Simulation summary

compound & space group & system & functional & remark & result \\
\hline
PdSnSe3 & - & point defect Bi_Se (next to 3 Pd) in a sheet, 1/12 substitution & hybrid DFT (HSE06) & doubtful & vacuum work function 5.60 eV \\
Zr2CoGa (110) & P21/m, monoclinic & film thickness 9.1 Å & DFT (LDA) & - & electronic density of states near the Fermi level (within about 0.2 eV) 1.059 states/eV per atom \\
ordered HfS0.5Se1.5 & P3m1, trigonal & point defect V_Se× (site 2 of 3), 24-site supercell, all Δμ = 0 relative to the elemental phases & r2SCAN+D3(BJ) & - & ΔEf 4.17 eV \\
CoPTe (100) & Pmn21, orthorhombic & film thickness 9.0 Å & DFT (r2SCAN) & - & vacuum work function 4.84 eV \\
BaIr2In5 (100) & Immm, orthorhombic & film thickness 10.9 Å & DFT (LDA) & - & electronic density of states near the Fermi level (within about 0.2 eV) 0.542 states/eV per atom \\
pyrite-type palladium diselenide & - & point defect Pb_Pd, 25% Pb doping & hybrid DFT (HSE06) & - & computed occupied-unoccupied gap 0.000 eV \\
Zn2Sn2As3Sb & P1, triclinic & - & DFT (r2SCAN) & - & volume per atom 26.8 Å^3/atom \\
calcium zirconium oxide (010) & Cmcm, orthorhombic & film thickness 20.7 Å & hybrid DFT (HSE06) & - & EA 1.14 eV \\
Tl5Te3 & I4/mcm, tetragonal & point defect Se_Te (10-fold site), 1/12 substitution & SevenNet-0 (machine-learned potential) & doubtful: it relaxed to a cell whose proportions differ from the given one's by over 8% & ΔE_sub 0.07 eV \\
Ca3IrIn3Ge2 & P-62m & (10-10) surface, 6.3 Å film & hybrid DFT (HSE06) & - & computed bandgap 0.00 eV \\
Y2Ni2O7 & Fd-3m, cubic & point defect O_i×, 44-site supercell, all Δμ = 0 relative to the elemental phases & hybrid DFT (HSE06) & doubtful: it includes the strain energy of another functional's geometry & ΔEf 2.02 eV \\
Cs2BaSn2Te4 & C2/m, monoclinic & point defect Ba_i×, 27-site supercell, all Δμ = 0 relative to the elemental phases & DFT (r2SCAN) & - & ΔEf -0.60 eV \\
Y6As2PTe3 & P-1, triclinic & - & DFT (r2SCAN) & - & electronic density of states near the Fermi level (within about 0.4 eV) 0.342 states/eV per atom \\
Cs2PtP2 & Cmcm, orthorhombic & point defect V_P×, 30-site supercell, all Δμ = 0 relative to the elemental phases & DFT-PBEsol & - & ΔEf 1.81 eV \\
tetragonal scheelite BiVO4 & I41/a & (101) surface, 14.0 Å film & DFT-PBEsol & - & EA 3.71 eV \\
ScTi2Ga4 (101) & I4/mmm, tetragonal & film thickness 12.5 Å & BEEF-vdW & - & vacuum work function 4.59 eV \\
Ca4TiN4 & P-1, triclinic & point defect As_N (site 2 of 4), 1/16 substitution & B1WC & - & computed max. energy gap near EF 2.252 eV; computed occupied-unoccupied gap 2.252 eV \\
Ti2Pt3Ni3 & Pmmm & neutral Pt-on-Ti antisite, 32-atom cell, from the pure elements & DFT (r2SCAN) & - & ΔEf 2.77 eV \\
NaVO2F2 & P21, monoclinic & - & DD-RSH-CAM & - & computed max. energy gap near EF 6.554 eV; computed occupied-unoccupied gap 6.554 eV \\
Ti6Ir5 & Cmmm, orthorhombic & point defect V_Ir× (site 1 of 3), iridium-rich, 33 atoms/cell & DFT-PBEsol & - & ΔEf 2.73 eV \\
Ta2SnO6 (110) & C2/m, monoclinic & film thickness 14.1 Å & hybrid DFT (HSE06) & doubtful: the cells may differ in a second way, such as a distortion that only some of them made, so their differences needn't come from the stated change & surface formation energy 0.47 J m-2 \\
Ni3Ge2 (0001) & R-3m, rhombohedral & film thickness 18.3 Å & PET-OMat-S (machine-learned potential) & - & surface formation energy 1.25 J m-2 \\
PdIn & C2/m, monoclinic & point defect V_In× (next to 5 In and 6 Pd), 30-atom simulation cell & DFT (r2SCAN) & - & electronic density of states near the Fermi level (within about 0.4 eV) 0.379 states/eV per atom \\
CdZn2Se3 & I-4m2 & neutral Zn-on-Cd antisite, 30-atom cell & DFT (LDA) & - & computed max. energy gap near EF 0.669 eV; computed occupied-unoccupied gap 0.669 eV \\